Computed values

At the r2SCAN meta-GGA level, Sr<sub>3</sub>Pd<sub>2</sub>In<sub>9</sub> [Immm] shows an absorption of a small sphere in water (400 to 700 nm) of 16 μm²/μm³ and an absorption of a small sphere in water (700 to 1350 nm) of 4.4 μm²/μm³.
According to r2SCAN meta-GGA, CaZn<sub>17</sub>Al [R3m] has an absorption of a small sphere in water (400 to 700 nm) of 7.6 μm²/μm³ and an absorption of a small sphere in water (700 to 1350 nm) of 2.4 μm²/μm³.
According to r2SCAN meta-GGA, Sr<sub>3</sub>Sn<sub>2</sub>Si<sub>2</sub> [Immm] has an absorption of a small sphere in water (400 to 700 nm) of 10 μm²/μm³ and an absorption of a small sphere in water (700 to 1350 nm) of 13 μm²/μm³.
At the r²SCAN+rVV10 level, Cs<sub>4</sub>Hg<sub>3</sub>Br<sub>10</sub> [I4/mmm] shows an absorption of a small sphere in water (400 to 700 nm) of 5.4 μm²/μm³ and an absorption of a small sphere in water (700 to 1350 nm) of 2.5 μm²/μm³.
According to r2SCAN meta-GGA, LaSc<sub>2</sub>Cu<sub>2</sub>Ga<sub>2</sub> [R-3m] has an absorption of a small sphere in water (400 to 700 nm) of 17 μm²/μm³ and an absorption of a small sphere in water (700 to 1350 nm) of 4.7 μm²/μm³.
At the r2SCAN meta-GGA level, LaIn [Cmcm] shows an absorption of a small sphere in water (400 to 700 nm) of 17 μm²/μm³ and an absorption of a small sphere in water (700 to 1350 nm) of 4.6 μm²/μm³.
According to r2SCAN meta-GGA, La<sub>3</sub>Mg<sub>2</sub>Co [Cmmm] has an absorption of a small sphere in water (400 to 700 nm) of 18 μm²/μm³ and an absorption of a small sphere in water (700 to 1350 nm) of 4.4 μm²/μm³.
At the r2SCAN meta-GGA level, ZrNb<sub>4</sub>Ru<sub>5</sub> [P4/mmm] shows an absorption of a small sphere in water (400 to 700 nm) of 7.6 μm²/μm³ and an absorption of a small sphere in water (700 to 1350 nm) of 5.5 μm²/μm³.
According to r2SCAN meta-GGA, La<sub>3</sub>Pt<sub>4</sub>As<sub>2</sub> [C2/m] has an absorption of a small sphere in water (400 to 700 nm) of 15 μm²/μm³ and an absorption of a small sphere in water (700 to 1350 nm) of 5.3 μm²/μm³.
According to r2SCAN meta-GGA, AcReH9 [P63/mmc] has an absorption of a small sphere in water (400 to 700 nm) of 11 μm²/μm³ and an absorption of a small sphere in water (700 to 1350 nm) of 11 μm²/μm³.
At the r2SCAN meta-GGA level, La3Zn4Sn4 [C2/m] shows an absorption of a small sphere in water (400 to 700 nm) of 12 μm²/μm³ and an absorption of a small sphere in water (700 to 1350 nm) of 4.4 μm²/μm³.
At the r2SCAN meta-GGA level, Hf3Co2Rh [P4/mmm] shows an absorption of a small sphere in water (400 to 700 nm) of 12 μm²/μm³ and an absorption of a small sphere in water (700 to 1350 nm) of 8.4 μm²/μm³.
According to r2SCAN meta-GGA, Mg3Rh2In2 [R-3m] has an absorption of a small sphere in water (400 to 700 nm) of 19 μm²/μm³ and an absorption of a small sphere in water (700 to 1350 nm) of 6.7 μm²/μm³.
At the r2SCAN meta-GGA level, Sc3Ni2Ag3 [P-62m] shows an absorption of a small sphere in water (400 to 700 nm) of 20 μm²/μm³ and an absorption of a small sphere in water (700 to 1350 nm) of 5.9 μm²/μm³.
At the r2SCAN meta-GGA level, La5Mg2Ru3 [I213] shows an absorption of a small sphere in water (400 to 700 nm) of 12 μm²/μm³ and an absorption of a small sphere in water (700 to 1350 nm) of 4.1 μm²/μm³.
At the r2SCAN meta-GGA level, DyIr2Si2 [I4/mmm] shows an absorption of a small sphere in water (400 to 700 nm) of 18 μm²/μm³ and an absorption of a small sphere in water (700 to 1350 nm) of 5.3 μm²/μm³.
At the r2SCAN meta-GGA level, Y<sub>4</sub>CTe<sub>2</sub>Se [P2/m] shows an absorption of a small sphere in water (400 to 700 nm) of 13 μm²/μm³ and an absorption of a small sphere in water (700 to 1350 nm) of 9.3 μm²/μm³.
At the r2SCAN meta-GGA level, SrAu3Ga [P63/mmc] shows an absorption of a small sphere in water (400 to 700 nm) of 20 μm²/μm³ and an absorption of a small sphere in water (700 to 1350 nm) of 4.2 μm²/μm³.
At the r2SCAN meta-GGA level, V<sub>15</sub>Rh [Pm-3m] shows an absorption of a small sphere in water (400 to 700 nm) of 10 μm²/μm³ and an absorption of a small sphere in water (700 to 1350 nm) of 4.7 μm²/μm³.
According to r2SCAN meta-GGA, Ag<sub>6</sub>InO<sub>8</sub>Cl [Fm-3m] has an absorption of a small sphere in water (400 to 700 nm) of 16 μm²/μm³ and an absorption of a small sphere in water (700 to 1350 nm) of 14 μm²/μm³.
At the r2SCAN meta-GGA level, Rh5Pt4 [I4/mmm] shows an absorption of a small sphere in water (400 to 700 nm) of 7.9 μm²/μm³ and an absorption of a small sphere in water (700 to 1350 nm) of 1.6 μm²/μm³.
At the r2SCAN meta-GGA level, SrMg8Ga4 [I4/mmm] shows an absorption of a small sphere in water (400 to 700 nm) of 10 μm²/μm³ and an absorption of a small sphere in water (700 to 1350 nm) of 2.4 μm²/μm³.
According to r2SCAN meta-GGA, Y<sub>2</sub>Pd<sub>4</sub>Ga<sub>3</sub> [Cmce] has an absorption of a small sphere in water (400 to 700 nm) of 21 μm²/μm³ and an absorption of a small sphere in water (700 to 1350 nm) of 5.5 μm²/μm³.
According to r2SCAN meta-GGA, NbRuRhSn [I-4m2] has an absorption of a small sphere in water (400 to 700 nm) of 7.4 μm²/μm³ and an absorption of a small sphere in water (700 to 1350 nm) of 3.1 μm²/μm³.